Simulation summary

wurtzite ZnO [No. 186], arsenic at the zinc position, charge +2, spin 1/2, about C3v symmetry, nucleus: O with 4 Zn at 1.96 to 2.03 Å, 3.1 Å from the atom with the most spin by r2SCAN on HSE06 geometries (remark: this charge is never the stable one) → nuclear quadrupole coupling constant of ¹⁷O 0.42 MHz, net unpaired spin inside the atomic Voronoi polyhedron 0.016 electrons
monoclinic HfO2 [P21/c], C on O's site next to Si on Hf's site, charge +3, spin 1/2, on the O site with 3 Hf at a mean 2.08 Å, about C1 symmetry, nucleus: O with 1 C at 1.33 Å and 2 Hf at 2.11 to 2.32 Å, 1.33 Å from the atom with the most spin by r2SCAN on HSE06 geometries → nuclear quadrupole coupling constant of ¹⁷O -7.35 MHz, net unpaired spin inside the atomic Voronoi polyhedron 0.121 electrons